* UPuNiPt (F-43m, #216): r2SCAN meta-GGA cell volume per atom 17.7 Å^3/atom
* FeRu₄Ir₇ (P-1, #2): r2SCAN meta-GGA cell volume per atom 13.8 Å^3/atom